First-principles data

formula; space group; case; method; formation enthalpy [eV/atom]
Al6Sr4O12Te sodalite; -; -; PBEsol; -2.94
HgFe4Mn3O12; C2/m, #12; -; PBE+U; -1.60
ZrNiO3; R-3, #148; -; PBEsol; -2.23
Hg3ZnMg2Sr2Si4; Cm, #8; Cm-type order, 50% pairs of dissimilar atoms; r2SCAN; -0.21
InB2N3; P63/m; -; r2SCAN+rVV10; -0.67
MgPtF6; P-31c; -; SevenNet-0 (machine-learned potential); -2.13
Ag2BeSiS4; P1, #1; -; PBEsol; -0.54
SnSb4Se7; P-3m1, #164; -; r2SCAN+rVV10; -0.30